{"formula": "silicon", "sg": "Fd-3m", "case": "ordered As-for-Si substitution (1 per 8 Si sites), Si7As (P-43m), uncharged cell, stretched in the [111] direction with all other strains free to relax", "xc": "r2SCAN", "transverse strain ε_[1-10] under an applied tensile strain of 1% [%]": -0.3, "transverse strain ε_[1-10] under an applied tensile strain of 2.5% [%]": -0.7, "transverse strain ε_[1-10] under an applied tensile strain of 5% [%]": -1.3, "transverse strain ε_[1-10] under an applied tensile strain of 7.5% [%]": -1.7, "transverse strain ε_[1-10] under an applied tensile strain of 10% [%]": -1.9, "transverse strain ε_[1-10] under an applied tensile strain of 12.5% [%]": -2.2}
{"formula": "rhombohedral indium gallium zinc oxide", "sg": "R3m", "case": "vacancy on the O sublattice, ordered structure, O site coordinated by 1 Zn and 3 In, +2 charge state, electron-phonon scattering neglected, defect concentration 1×10²⁰ cm⁻³, directionally averaged", "xc": "PBEsol (partly with r2SCAN force constants) + T-matrix and Boltzmann transport", "remark": "the same calculation in r2SCAN missed its lab check on dopants that give free carriers; the defect's scattering is probably a little low; the real, disordered material conducts heat much less well; a lower structure may have been missed; this charge state may not be the stable one", "lattice contribution to the thermal conductivity at 200 K [W/m-K]": 30.0, "lattice contribution to the thermal conductivity at 400 K [W/m-K]": 13.8, "lattice contribution to the thermal conductivity at 600 K [W/m-K]": 9.01}